formula, theory, work of separation W_sep [J m-2], shortest film–substrate distance [Å], interface dipole Δ [eV]
PbTe (100) [Fm-3m]/ZrO2 (001) [P4_2/nmc] interface, r2SCAN+rVV10, 0.379, 2.75, -0.321